{"formula": "Fe₃GeN", "sg": "I4/mcm", "case": "spin-unpolarized", "xc": "DFT-r2SCAN", "formation energy from the elements [eV atom⁻¹]": 0.2}
{"formula": "PdAu₂Bi₃", "sg": "R3̄m", "xc": "DFT-r2SCAN", "formation energy from the elements [eV atom⁻¹]": -0.1}
{"formula": "BeCN2", "sg": "Cm", "xc": "r2SCAN+rVV10", "formation energy from the elements [eV atom⁻¹]": -0.5}
{"formula": "Cr3O5", "sg": "P-1", "xc": "r2SCAN+U", "formation energy from the elements [eV atom⁻¹]": -2.2}
{"formula": "Ca₂Ni₅O₈", "sg": "C2/m", "xc": "r2SCAN+U", "formation energy from the elements [eV atom⁻¹]": -1.7}
{"formula": "K₂CoO₃", "sg": "Cmcm", "xc": "r2SCAN+rVV10", "formation energy from the elements [eV atom⁻¹]": -1.5}
{"formula": "SrMnO₃", "sg": "Pnma", "xc": "r2SCAN+U", "formation energy from the elements [eV atom⁻¹]": -2.5}
{"formula": "ThCr2Si2-type LaPd₂As₂", "xc": "DFT-r2SCAN", "formation energy from the elements [eV atom⁻¹]": -1.0}